{"formula": "CaNiAsH₂", "sg": "P-6m2, hexagonal", "xc": "DFT-r2SCAN", "density [g/cc]": 4.71, "formation energy with respect to competing phases [meV per atom]": 40, "atomisation energy per atom [eV per atom]": 3.41, "D(EF) [per eV per atom]": 0.24}
{"formula": "Tc4O11F6", "sg": "P-1", "xc": "r²SCAN+rVV10 with independent particles and HSE06's gap, where absorption reaches 1 per μm", "absorption onset (α = 1 μm⁻¹) [eV]": 3.17}
{"formula": "BaPdBi", "sg": "P2₁3, cubic", "xc": "DFT-PBEsol", "density [g/cc]": 8.05, "D(EF) [per eV per atom]": 0.23}
{"formula": "ScPtZnAl", "sg": "F-43m, cubic", "xc": "DFT-r2SCAN", "density [g/cc]": 8.68, "formation energy with respect to competing phases [meV per atom]": 91, "atomisation energy per atom [eV per atom]": 4.55, "D(EF) [per eV per atom]": 0.39}
{"formula": "NaLiNb2O6", "sg": "R3", "xc": "PBE0", "volume per atom [Å3/atom]": 11}
{"formula": "MgRh₂Al", "sg": "Fm-3m, cubic", "xc": "DFT-r2SCAN", "r2SCAN electron-phonon resistivity at 300 K in the lowest-resistivity direction [μΩ cm]": 2.83, "resistivity ratio of the least conductive to the most conductive direction at the r2SCAN level": 1, "ρph(77 K) from Ziman's formula with r2SCAN [μΩ cm]": 0.36, "temperature coefficient of the phonon-limited resistivity at 300 K in r2SCAN [% per K]": 0.381, "Drude mean free time of electrons at 300 K from the r2SCAN functional [fs]": 43.9, "unscreened plasma frequency ωp from the r²SCAN functional [eV]": 6.28}
{"formula": "RbVTeO₆", "sg": "P1, triclinic", "xc": "DFT-r2SCAN", "volume per atom [Å3/atom]": 14}
{"formula": "Zr₃I₄Br₂", "sg": "Cm, monoclinic", "xc": "vdW-DF-cx", "heat of formation [eV per atom]": -1.1}